WRh2Ir (Cmcm) by r²SCAN => bare plasma frequency ωpl 4.74 eV, √⟨v_F²⟩ 4.27 ×10⁵ m/s, interconnect figure of merit ρλ 10.2 ×10⁻¹⁶ Ω m², minimum plasma frequency 4.17 eV, maximum plasma frequency 5.25 eV, product of bulk resistivity and mean free path (ρ0λ) along the optimal axis 8.25 ×10⁻¹⁶ Ω m²